Computed values

r²SCAN predicts that W5Mo4 (I4/mmm, #139) (+3% uniaxial strain parallel to [110]) has a ⟨ε⊥⟩ of -0.813 %.
r²SCAN predicts that SrCa3Cu4 (P3m1, #156) (+1% uniaxial strain parallel to [1-100]) has a ⟨ε⊥⟩ of -0.295 %.
r²SCAN gives In2Bi3Sb (P-6m2, #187) (-3% uniaxial strain parallel to [0001]) (remark: doubtful: the k-mesh, or the interpolation on it, may be too coarse) a ⟨ε⊥⟩ of 0.503 %.
r²SCAN gives LaYSbBi (R3m, #160) (-2% uniaxial strain parallel to [11-20]) a ⟨ε⊥⟩ of 0.595 %.
r²SCAN predicts that Sc2InN (R-3m, #166) (+1% uniaxial strain parallel to [0001]) has a ⟨ε⊥⟩ of -0.168 %.
r2SCAN+D3(BJ) predicts that Ta2Mo2S7Te (P3m1) (-1% uniaxial strain along [1-100]) has a ⟨ε⊥⟩ of 0.207 %.
r²SCAN gives Ag2CuAlSe4 (I-4, #82) (+3.6% uniaxial strain parallel to [001]) a ⟨ε⊥⟩ of -1.519 %.
r²SCAN predicts that V3Mo2 (R-3m) (-1.5% uniaxial strain along [11-20]) has a ⟨ε⊥⟩ of 0.583 %.